Computed values

Q: What does DFT (r2SCAN) give for In diffusion by exchange with a vacancy in rhodium silicide (space group Pnma) (replacing silicon, paired with a silicon vacancy, b the shortest and c the longest axis)?
A: The QTAIM charge of In in the ground-state configuration is 0.68 e, the magnetic moment of In in the lowest-energy state is 0 μB, the relaxation volume Ω_rel of the lowest-energy state is 4.9 Å3, the shortest In–Rh interatomic distance in the most stable configuration is 2.58 Å and the shortest In–Si interatomic distance in the most stable configuration is 2.69 Å.

Q: What does DFT (r2SCAN) give for In migration by the vacancy mechanism in RhAl (space group Pm-3m) (on Al's site, paired with a vacancy of Al)?
A: The QTAIM charge of In in the ground-state configuration is 0.66 e, the magnetic moment of In in the lowest-energy state is 0 μB, the relaxation volume Ω_rel of the lowest-energy state is 1.3 Å3, the shortest In–Rh interatomic distance in the most stable configuration is 2.62 Å and the shortest In–Al interatomic distance in the most stable configuration is 3.00 Å.

Q: What does DFT (r2SCAN) give for the point defect In_{W} in tungsten carbide (space group P-6m2)?
A: The Bader charge on In is 1.12 e, the atomic magnetic moment of indium is 0 μB, the Ω_rel is 5.0 Å3, the d_min(In-C) is 2.35 Å and the d_min(In-W) is 2.82 Å.

Q: What does DFT (r2SCAN) give for In on Al's site in Mo3Al (space group Pm-3n)?
A: The Bader charge on In is -0.21 e, the atomic magnetic moment of indium is 0 μB, the Ω_rel is 5.6 Å3 and the d_min(In-Mo) is 2.82 Å.

Q: What does DFT (r2SCAN) give for one excess In atom in zirconium mononitride (space group Fm-3m) (in a N site, the original N pushed off it)?
A: The Bader charge on In is -0.71 e, the atomic magnetic moment of indium is 0 μB, the Ω_rel is 30.8 Å3, the d_min(In-N) is 2.03 Å and the d_min(In-Zr) is 2.51 Å.

Q: What does r2SCAN+rVV10 give for one In atom on free-standing pristine monolayer MoS2 in the 1H phase, under 2% biaxial tension (at its adsorption site)?
A: The Bader charge of In is 0.74 e and the d_min(In–S) is 2.88 Å.

Task: estimate the DFT (r2SCAN) result for Be on Ga's site next to interstitial H in CuAu-I ordered InGaAs2 (space group P-4m2) (In and Ga in alternate (001) planes (the real alloy is mostly random), charge 0).
Answer: Bader charge on a single In atom at 4.2 Å from the defect centre 0.71 e, average Bader charge of 2 In atoms 4.5 Å from the defect center 0.70 e, Bader charge on a single Ga atom at 4.5 Å from the defect centre 0.68 e, average Bader charge of 2 As atoms 4.6 Å from the defect center -0.69 e and Bader charge on a single As atom at 5.2 Å from the defect centre -0.70 e

Task: estimate the DFT (r2SCAN) result for one excess In atom in tungsten mononitride (space group Pm-3m) (in a W site, the original W pushed off it).
Answer: Bader charge on In 1.31 e, atomic magnetic moment of indium 0 μB, Ω_rel 13.0 Å3 and d_min(In-N) 2.13 Å